| compound | symmetry | case | theory | remark | result |
|---|---|---|---|---|---|
| IrCoCu2Al6 | P3m1, no. 156 | Mn at the Ir position, 1/4 substitution | SevenNet-l3i5 (machine-learned potential) | - | substitutional energy 1.96 eV |
| PtCoGe | P3m1, no. 156 | - | r2SCAN | doubtful: it relaxed to a cell whose proportions differ from the given one's by over 8% | volume 14.3 A^3/atom |
| ordered In0.2Ga0.8As0.6Sb0.4 | R3m, no. 160 | (11-20) face, slab thickness = 6.3 Å | r2SCAN | - | ionization potential (IP) 5.06 eV |
| ZrSiO4 | I4_1/amd, no. 141 | Rh at the Zr position, 1/6 substitution | r2SCAN | - | lattice parameter a 6.598 Å; c lattice constant 6.006 Å; ⟨dNN⟩ (dopant site, 8-fold coordination) 2.219 Å; relative change in volume per atom -0.472 % |
| WOF3 | - | two-dimensional structure | r2SCAN | - | density of states N(E) averaged over approximately EF ± 0.4 eV 0.549 states/eV per atom |
| ordered Al0.6In0.4As0.4Sb0.6 | Cm, no. 8 | - | r2SCAN+rVV10 | doubtful: it includes the strain energy of another functional's geometry | ΔH_mix relative to In5As2Sb3 (Cm) and Al5As2Sb3 (Cm) 2.623 meV atom⁻¹ |
| ordered Mg0.125Zn0.875O | Cm, no. 8 | neutral vacant Zn site (site 5 of 7), 32-atom supercell | rev-vdW-DF2 | doubtful: the moment doesn't fit the electron count, so bands are partly filled on this k-mesh | cell spin magnetic moment 1.751 Bohr magnetons; maximum site-projected spin moment 0.333 Bohr magnetons |
| MgY4Ag5 | P4/mmm, no. 123 | neutral Ag self-interstitial, pure-element reservoirs, 40-atom supercell | r2SCAN+D3(BJ)-ATM | doubtful | formation energy E_f 1.76 eV |
| Mn2FePdNi2 | P4mm, no. 99 | - | PBEsol | - | density of states N(E) averaged over approximately EF ± 0.2 eV 0.743 states/eV per atom; spin polarization near EF -50.83 %; Voigt–Reuss–Hill shear modulus 68.95 GPa; Young's modulus (Voigt–Reuss–Hill average) 182.8 GPa; elastic constant C11 267.7 GPa; elastic constant C12 78.23 GPa |
| Ge4C | R-3m, no. 166 | (11-20) face, slab thickness = 7.4 Å | vdW-DF2 | - | density of states N(E) averaged over approximately EF ± 0.2 eV 0.366 states/eV per atom |
| ordered Mg0.5Cd0.5S | P3m1, no. 156 | neutral Mg self-interstitial, 32-atom supercell | PBEsol+D3(BJ) | - | calculated width of the largest electronic gap close to EF 1.181 eV; calculated electronic gap between occupied and empty levels 0.776 eV |
| AlB2P3 | P3m1, no. 156 | Ge at the P position (site 4 of 6), 1/18 substitution | SevenNet-0 (machine-learned potential) | - | substitutional energy 1.23 eV |
| Au2In3Sb | P-4m2, no. 115 | - | r2SCAN | - | density of states N(E) averaged over approximately EF ± 0.4 eV 0.349 states/eV per atom |
| V4Mo | R-3m, no. 166 | (0001) face, slab thickness = 4.3 Å | LDA | doubtful: it includes the strain energy of another functional's geometry | E_surf 3.09 J m⁻² |
| Ga7BAs4Sb4 | P1, no. 1 | Sn at the As position (site 1 of 4), 1/8 substitution | r2SCAN | - | calculated electronic gap between occupied and empty levels 0.000 eV |
| FePd6Zn5 | C2/m, no. 12 | (100) face, slab thickness = 6.5 Å | PBEsol | - | density of states N(E) averaged over approximately EF ± 0.2 eV 0.502 states/eV per atom; spin polarization near EF -35.31 %; maximum site-projected spin moment 3.153 Bohr magnetons |
| DyRh2Si2 | I4/mmm, no. 139 | Zr at the Dy position, 1/5 substitution | SevenNet-0 (machine-learned potential) | - | substitutional energy 0.68 eV |
| MoRu6 | C2/m, no. 12 | (100) face, slab thickness = 8.4 Å | PET-MAD-S 1.6 (machine-learned potential) | - | E_surf 3.08 J m⁻² |
| EuZn | P4/mmm, no. 123 | neutral antisite Eu on the Zn sublattice, 32-atom supercell | PBEsol | - | density of states N(E) averaged over approximately EF ± 0.4 eV 2.598 states/eV per atom; spin polarization near EF 0.91 %; cell spin magnetic moment 7.574 Bohr magnetons; maximum site-projected spin moment 6.975 Bohr magnetons |
| tetragonal CaTiO3 | I4/mcm, no. 140 | - | HSE06 | - | hole effective mass (harmonic mean over directions) 1.724 m_e |
| La2PtCu3Al4 | P-4m2, no. 115 | Si at the Al position (site 2 of 3), 1/16 substitution | HSE06 | doubtful: it includes the strain energy of another functional's geometry | substitutional energy -0.20 eV |
| Zr4N | Cmce | - | r2SCAN+rVV10 | - | calculated Eg 0.00 eV |
| Zr4C2SbS | P-6m2 | - | LDA | - | density of states N(E) averaged over approximately EF ± 0.4 eV 0.392 states/eV per atom |
| ordered In0.5Ga0.5AlO3 | C2/c, no. 15 | - | SevenNet-l3i5+D3(BJ) (machine-learned potential) | - | volume 11.8 A^3/atom |
| SrAl2H2 | P-3m1 | (11-20) surface, 11.3 Å film | r2SCAN | - | density of states N(E) averaged over approximately EF ± 0.2 eV 0.328 states/eV per atom |
| Tl2LaInO4 | P2/m, no. 10 | - | r2SCAN | - | calculated Eg 1.10 eV |
| BaPt4Si4 | I4/m, no. 87 | (100) face, slab thickness = 12.7 Å | r2SCAN | - | workfunction 4.18 eV |
| 211 MAX phase Ti2AlC | - | - | vdW-DF3-opt2 | - | density of states N(E) averaged over approximately EF ± 0.4 eV 0.399 states/eV per atom |
| GdAu2Si2 | P4/nmm, no. 129 | neutral antisite Si on the Au sublattice (4-fold site), pure-element reservoirs, 30-atom supercell | PBEsol | - | formation energy E_f 1.07 eV |
| Co5Pt3Pd2 | P4/mmm, no. 123 | Fe at the Co position (next to 4 Co and 8 Pt), Fe doping level: 10% | r2SCAN | - | density of states N(E) averaged over approximately EF ± 0.4 eV 0.782 states/eV per atom; spin polarization near EF -63.59 %; cell spin magnetic moment 24.84 Bohr magnetons; maximum site-projected spin moment 3.286 Bohr magnetons |
| YNiGe2 | Cmcm, no. 63 | - | PBEsol | - | enthalpy of formation -0.78 eV/atom |
| Ba3SrO4 | Amm2 | - | PBEsol | - | mean high-frequency relative permittivity 3.541; isotropically averaged refractive index n(λ → ∞) 1.882 |